Calculated properties

bare TiN(100) slab, bis(cyclopentadienyl)ruthenium adsorbed on a full inhibitor layer of ethanol (bound by EtOH → C2H5O* + ½ H2; 6.7 per nm²), less one molecule per cell,, 1.78 nm² cell
functional: transition-state theory on optB88-vdW//r2SCAN+rVV10
remark: not checked against measurements; its electronic state is in doubt; with estimated vibrations
Arrhenius Ea for molecular desorption at 250 °C: 0.76 eV
log10 of the molecular desorption rate constant in s⁻¹ at 150 °C: 7.2
log10 of the molecular desorption rate constant in s⁻¹ at 250 °C: 8.9
log10 of the molecular desorption rate constant in s⁻¹ at 350 °C: 10.1

amorphous TiO2 film surface with an areal OH density of 4.1/nm², MoCl5 adsorbed on a full inhibitor layer of aniline (bound by aniline + OH* → C6H6N* + H2O; 2.7 per nm²), 1.46 nm² cell
functional: transition-state theory on optB88-vdW//r2SCAN+rVV10
remark: not checked against measurements; its electronic state is in doubt; one patch of a glass that a learned potential made; with estimated vibrations
Arrhenius Ea for molecular desorption at 400 °C: 1.46 eV
log10 of the molecular desorption rate constant in s⁻¹ at 250 °C: 4.5
log10 of the molecular desorption rate constant in s⁻¹ at 400 °C: 7.6
log10 of the molecular desorption rate constant in s⁻¹ at 550 °C: 9.6

clean (110) surface of tungsten, (cyclopentadienyl)trimethoxohafnium adsorbed on a full inhibitor layer of (dimethylamino)trimethylsilane (bound by SiMe3(NMe2) → SiC5H14N* + ½ H2; 2.0 per nm²), less one molecule per cell,, 1.48 nm² cell
functional: transition-state theory on rev-vdW-DF2//r2SCAN+rVV10
remark: not checked against measurements; with estimated vibrations
Arrhenius Ea for molecular desorption at 250 °C: 2.84 eV
log10 of the molecular desorption rate constant in s⁻¹ at 150 °C: -9.5
log10 of the molecular desorption rate constant in s⁻¹ at 250 °C: -3.0
log10 of the molecular desorption rate constant in s⁻¹ at 350 °C: 1.4

amorphous Si3N4 with 4.3 NH2 and 4.3 NH per 100 Å² of surface, H2 adsorbed on a full inhibitor layer of HCOOH (bound by HCOOH + NH2* → CHO2* + NH3; 4.3 per nm²), 1.16 nm² cell
functional: transition-state theory on HSE06-D3(BJ)//r2SCAN+rVV10
remark: r2SCAN+rVV10 missed its lab check on layers' densities and losses; one patch of a glass that a learned potential made; the slab has a lower form
Arrhenius Ea for molecular desorption at 250 °C: 0.03 eV
log10 of the molecular desorption rate constant in s⁻¹ at 150 °C: 12.7
log10 of the molecular desorption rate constant in s⁻¹ at 250 °C: 12.8
log10 of the molecular desorption rate constant in s⁻¹ at 350 °C: 12.8
log10 of the molecular desorption rate constant in s⁻¹ at 450 °C: 12.8

methylated amorphous SiO2 as a model for SiOCH, with 2.8 Si–CH3 nm⁻² and 1.4 OH nm⁻², tricarbonyl(trimethylenemethane)ruthenium adsorbed on a full inhibitor layer of butyltrihydroxysilane (bound by Si(nBu)(OH)3 → SiC4H11O3* + H*; 2.8 per nm²), less one molecule per cell,, 1.45 nm² cell
functional: transition-state theory on rev-vdW-DF2//r2SCAN+rVV10
remark: not checked against measurements; one patch of a glass that a learned potential made; the slab may have a lower form; with estimated vibrations
Arrhenius Ea for molecular desorption at 250 °C: 0.56 eV
log10 of the molecular desorption rate constant in s⁻¹ at 150 °C: 10.9
log10 of the molecular desorption rate constant in s⁻¹ at 250 °C: 12.2
log10 of the molecular desorption rate constant in s⁻¹ at 350 °C: 13.0

bare Ru(0001), tricarbonyl(trimethylenemethane)ruthenium adsorbed on a full inhibitor layer of benzenethiol (bound by PhSH → C6H5* + S* + ½ H2; 1.9 per nm²), less one molecule per cell,, 1.57 nm² cell
functional: transition-state theory on optB88-vdW//r2SCAN+rVV10
remark: not checked against measurements; with estimated vibrations
Arrhenius Ea for molecular desorption at 250 °C: 3.13 eV
log10 of the molecular desorption rate constant in s⁻¹ at 150 °C: -19.1
log10 of the molecular desorption rate constant in s⁻¹ at 250 °C: -11.9
log10 of the molecular desorption rate constant in s⁻¹ at 350 °C: -7.1

AlN(0001) with θ(NH2) = 0.75 and θ(NH3) = 0.25 per top-layer Al atom, tricarbonyl(1,3-cyclohexadiene)ruthenium adsorbed, 1.00 nm² cell
functional: transition-state theory on r2SCAN+rVV10
remark: not checked against measurements; the polar slab has an unscreened field
Arrhenius Ea for molecular desorption at 250 °C: 0.52 eV
log₁₀ of the Arrhenius prefactor for desorption of the intact molecule, in s⁻¹, at 250 °C: 17.7
log10 of the molecular desorption rate constant in s⁻¹ at 150 °C: 11.5
log10 of the molecular desorption rate constant in s⁻¹ at 250 °C: 12.7

clean amorphous Al2O3, MoOCl4 adsorbed, 1.11 nm² cell
functional: transition-state theory on HSE06-D3(BJ)//r2SCAN+rVV10
remark: not checked against measurements; one patch of a glass that a learned potential made; the adsorbed molecule has a nearly broken bond
Arrhenius Ea for molecular desorption at 250 °C: 2.36 eV
log10 of the molecular desorption rate constant in s⁻¹ at 150 °C: -10.5
log10 of the molecular desorption rate constant in s⁻¹ at 250 °C: -5.1
log10 of the molecular desorption rate constant in s⁻¹ at 350 °C: -1.5
log10 of the molecular desorption rate constant in s⁻¹ at 450 °C: 1.1

clean (110) surface of molybdenum, bis(ethylcyclopentadienyl)ruthenium adsorbed, 1.12 nm² cell
functional: transition-state theory on r2SCAN+rVV10
remark: the adsorbed molecule has a nearly broken bond
Arrhenius Ea for molecular desorption at 250 °C: 3.59 eV
log₁₀ of the Arrhenius prefactor for desorption of the intact molecule, in s⁻¹, at 250 °C: 18.8
log10 of the molecular desorption rate constant in s⁻¹ at 150 °C: -24.0
log10 of the molecular desorption rate constant in s⁻¹ at 250 °C: -15.8
log10 of the molecular desorption rate constant in s⁻¹ at 350 °C: -10.3
log10 of the molecular desorption rate constant in s⁻¹ at 450 °C: -6.3

bare amorphous HfO2, MoCl5 adsorbed on a full inhibitor layer of aniline (bound by aniline → C6H6N* + H*; 1.7 per nm²), less one molecule per cell,, 1.19 nm² cell
functional: transition-state theory on rev-vdW-DF2//r2SCAN+rVV10
remark: not checked against measurements; one patch of a glass that a learned potential made; the reference layer relaxed to a lower form; with estimated vibrations
Arrhenius Ea for molecular desorption at 400 °C: 2.37 eV
log10 of the molecular desorption rate constant in s⁻¹ at 250 °C: -6.0
log10 of the molecular desorption rate constant in s⁻¹ at 400 °C: -0.9
log10 of the molecular desorption rate constant in s⁻¹ at 550 °C: 2.3

amorphous Ta2O5 film surface with an areal OH density of 4.7/nm², H2O adsorbed on a full inhibitor layer of aniline (bound by aniline + OH* → C6H6N* + H2O; 3.9 per nm²), 1.27 nm² cell
functional: transition-state theory on r2SCAN+rVV10
remark: this method missed its lab check on layers' densities and losses; one patch of a glass that a learned potential made; the slab has a lower form
Arrhenius Ea for molecular desorption at 250 °C: 0.81 eV
log₁₀ of the Arrhenius prefactor for desorption of the intact molecule, in s⁻¹, at 250 °C: 16.1
log10 of the molecular desorption rate constant in s⁻¹ at 150 °C: 6.5
log10 of the molecular desorption rate constant in s⁻¹ at 250 °C: 8.3
log10 of the molecular desorption rate constant in s⁻¹ at 350 °C: 9.6
log10 of the molecular desorption rate constant in s⁻¹ at 450 °C: 10.4

clean (111) surface of copper, tetrakis(tert-butoxo)hafnium adsorbed on a full inhibitor layer of 3-hexyne (bound by hexyne → C6H9* + ½ H2; 2.7 per nm²), less one molecule per cell,, 1.48 nm² cell
functional: transition-state theory on optB88-vdW//r2SCAN+rVV10
remark: not checked against measurements; with estimated vibrations
Arrhenius Ea for molecular desorption at 250 °C: 1.26 eV
log10 of the molecular desorption rate constant in s⁻¹ at 150 °C: 5.9
log10 of the molecular desorption rate constant in s⁻¹ at 250 °C: 8.7
log10 of the molecular desorption rate constant in s⁻¹ at 350 °C: 10.7

Si(100)-(2×1):H with one H per dimer atom, tetrakis(dimethylamido)molybdenum adsorbed, 1.18 nm² cell
functional: transition-state theory on HSE06-D3(BJ)//r2SCAN+rVV10
remark: not checked against measurements; an electron probably moves on adsorption
Arrhenius Ea for molecular desorption at 250 °C: 0.72 eV
log10 of the molecular desorption rate constant in s⁻¹ at 150 °C: 9.6
log10 of the molecular desorption rate constant in s⁻¹ at 250 °C: 11.3
log10 of the molecular desorption rate constant in s⁻¹ at 350 °C: 12.4
log10 of the molecular desorption rate constant in s⁻¹ at 450 °C: 13.1

amorphous WO3 with 4.1 OH per nm² (a model of tungsten's native oxide), bis(ethylcyclopentadienyl)ruthenium adsorbed on a full inhibitor layer of bis(dimethylamino)dimethylsilane (bound by SiMe2(NMe2)2 + 2 H* → SiC4H13N* + C2H7N; 2.0 per nm²), less one molecule per cell,, 1.46 nm² cell
functional: transition-state theory on optB88-vdW//r2SCAN+rVV10
remark: not checked against measurements; one patch of a glass that a learned potential made; with estimated vibrations
Arrhenius Ea for molecular desorption at 250 °C: 1.28 eV
log10 of the molecular desorption rate constant in s⁻¹ at 150 °C: 2.9
log10 of the molecular desorption rate constant in s⁻¹ at 250 °C: 5.9
log10 of the molecular desorption rate constant in s⁻¹ at 350 °C: 7.8

bare Pt(111), HfCl4 adsorbed on a full inhibitor layer of aniline (bound by aniline → aniline*; 1.8 per nm²), less one molecule per cell,, 1.67 nm² cell
functional: transition-state theory on r2SCAN+rVV10
remark: not checked against measurements; with estimated vibrations
Arrhenius Ea for molecular desorption at 250 °C: 2.63 eV
log₁₀ of the Arrhenius prefactor for desorption of the intact molecule, in s⁻¹, at 250 °C: 17.2
log10 of the molecular desorption rate constant in s⁻¹ at 150 °C: -14.2
log10 of the molecular desorption rate constant in s⁻¹ at 250 °C: -8.2
log10 of the molecular desorption rate constant in s⁻¹ at 350 °C: -4.1

bare Si0.5Ge0.5(100) in the p(2×2) buckled-dimer reconstruction, BCl3 adsorbed, 1.22 nm² cell
functional: transition-state theory on optB88-vdW//r2SCAN+rVV10
remark: not checked against measurements; one random arrangement of the alloy
Arrhenius Ea for molecular desorption at 250 °C: 0.39 eV
log10 of the molecular desorption rate constant in s⁻¹ at 150 °C: 10.7
log10 of the molecular desorption rate constant in s⁻¹ at 250 °C: 11.6
log10 of the molecular desorption rate constant in s⁻¹ at 350 °C: 12.2
log10 of the molecular desorption rate constant in s⁻¹ at 450 °C: 12.6

amorphous InGaZnO4 film surface with an areal OH density of 6.9/nm², HfCl4 adsorbed on a full inhibitor layer of (dimethylamino)trimethylsilane (bound by SiMe3(NMe2) + H* → SiC3H9* + C2H7N; 3.4 per nm²), less one molecule per cell,, 1.16 nm² cell
functional: transition-state theory on optB88-vdW//r2SCAN+rVV10
remark: not checked against measurements; it binds more strongly between the inhibitors; one patch of a glass that a learned potential made; the slab has a lower form; with estimated vibrations
Arrhenius Ea for molecular desorption at 250 °C: 0.54 eV
log10 of the molecular desorption rate constant in s⁻¹ at 150 °C: 10.0
log10 of the molecular desorption rate constant in s⁻¹ at 250 °C: 11.3
log10 of the molecular desorption rate constant in s⁻¹ at 350 °C: 12.1

OH-covered wurtzite CoO(0001) (5.7 bridging OH/nm²) as a model for the native oxide on Co, bis(ethylcyclopentadienyl)ruthenium adsorbed, 1.40 nm² cell
functional: transition-state theory on HSE06-D3(BJ)//r2SCAN+rVV10
remark: not checked against measurements
Arrhenius Ea for molecular desorption at 250 °C: 0.90 eV
log10 of the molecular desorption rate constant in s⁻¹ at 150 °C: 6.7
log10 of the molecular desorption rate constant in s⁻¹ at 250 °C: 8.8
log10 of the molecular desorption rate constant in s⁻¹ at 350 °C: 10.2
log10 of the molecular desorption rate constant in s⁻¹ at 450 °C: 11.1